DFT results

Calculations on tetragonal Ti₂MoMn (P4/mmm) with r2SCAN yield a largest sphere-integrated spin magnetisation of 3.47 Bohr magnetons.

With r2SCAN, we obtain for tetragonal CaNiPdAs₂ (I4̄m2) a Ca-site Vzz of -0.55 ×10²¹ V/m², a Ca-site field-gradient asymmetry parameter of 0.00, a Ca quadrupolar coupling constant CQ (absolute value) of 0.546 MHz, a highest Ca NQR frequency of 0.117 MHz, a Ni-site Vzz of 1.28 ×10²¹ V/m² and a Ni-site field-gradient asymmetry parameter of 0.00.

Calculations on orthorhombic Nb₂Ni₃Zn (Fmmm) with r2SCAN yield a mean Bader atomic volume of niobium of 13.6 Å3, a mean Bader atomic volume of nickel of 13.1 Å3 and a mean Bader atomic volume of zinc of 12.6 Å3.

Calculations on monoclinic K₃BrF₆ (P2₁/c) with r2SCAN shifted to the HSE06 gap yield a refractive index extrapolated to infinite wavelength of 1.50, a high-frequency relative permittivity of 2.25, a n(589 nm) of 1.52, a birefringence in the long-wavelength limit of 0.197, a 589 nm birefringence of 0.214 and a Vd of 38.

Calculations on V4ZnC2S (P-6m2) with HSE06 yield a computed bandgap energy of 0.00 eV.

Calculations on rhombohedral NiCo₃Cr₈S₁₆ (R3m) with r2SCAN shifted to the HSE06 gap yield a computed absorption onset energy minus bandgap of 0.25 eV, a photon energy at which the direct absorption coefficient reaches 10 μm⁻¹ of 2.35 eV, a direct-transition absorption coefficient α(589 nm) of 3.9 per μm and an ideal solar cell efficiency η (thickness L = 0.5 μm, direct absorption) of 20.5 %.

With GW (G0W0@r2SCAN), we obtain for monoclinic KOH (P2₁/c) a computed direct band gap of 7.20 eV, a quasiparticle weight at the valence band maximum of 0.79 and a Z factor at the conduction band edge of 0.87.

Calculations on SrSn (Cmcm) with r2SCAN yield a mean Bader atomic volume of strontium of 22.7 Å3 and a mean Bader atomic volume of tin of 47.1 Å3.

With r2SCAN, we obtain for Co6Ga5Al (Cmmm) an Al-site Vzz of 0.20 ×10²¹ V/m², an Al-site field-gradient asymmetry parameter of 0.48, an Al quadrupolar coupling constant CQ (absolute value) of 0.719 MHz and a highest Al NQR frequency of 0.207 MHz.

With r2SCAN, we obtain for trigonal Cs₃RbCd₂H₈ (P3̄m1) a hole effective mass in the ab plane of 3.7 m_e and a mh* (∥ c) of 0.69 m_e.

Calculations on trigonal FrEuMo₂O₈ (P3̄m1) with r2SCAN+U yield an effective density of states in the valence band at 300 K of 1e+21 per cm³, a splitting between the top valence band and the next same-spin band of 0.00 eV and a depth of the opposite-spin valence-band top below the VBM of 0.50 eV.

With r2SCAN, we obtain for trigonal PbMgPuO₆ (P3̄1c) a magnitude of ms(Pu) with SOC of 1.11 Bohr magnetons.